{"formula": "gaseous ZrH(NMe2)3", "xc": "PBE0-D3(BJ)", "d(Zr-H), centre to ligand [Å]": 1.895, "d(Zr-N), centre to ligand [Å]": 2.027, "central Zr atomic charge from intrinsic atomic orbitals [e]": 1.26, "net atomic charge of the central zirconium atom by Bader partitioning [e]": 2.29}
{"formula": "amorphous InGaZnO4", "case": "Zn atom (bonded to 4 O; 2.58 Å from the defect) at interstitial H (charge +1; as a hydroxyl; nearest metals Ga at 2.3 Å, Ga at 2.4 Å, Zn at 2.6 Å, Zn at 2.6 Å and Ga at 2.9 Å)", "xc": "r2SCAN", "remark": "not checked against measurements; a learned potential made the glass; without the cell's charged background, about 0.2 eV higher per unit of positive charge; with the core hole its sign may differ", "initial-state Zn 1s core-level shift (CLS) from the mean Zn binding energy in the defect-free film [eV]": 0.54, "initial-state Zn 1s core-level binding energy shift relative to the same atom in the defect-free structure [eV]": 0.17}
{"formula": "Ce-doped t-ZrO2 (P42/nmc, 6.25% Ce on cation sites)", "case": "unstressed, disorder represented by a single Zr30Ce2O64 quasirandom cell", "xc": "HSE06", "remark": "not checked against measurements", "calculated electronic band gap (counting any defect levels) [eV]": 4.39}
{"formula": "reaction AlH2(Cp)* → AlH2* + (Cp)* on Al/Ir-terminated IrAl(110)", "xc": "rev-vdW-DF2", "remark": "this method missed its lab check; a bond is so stretched that an adsorbate may be little more than its pieces; the barrier may be far too high, as the path may not begin at the reactant's lowest pose", "transition-state energy relative to the adsorbed reactant [eV]": 1.62}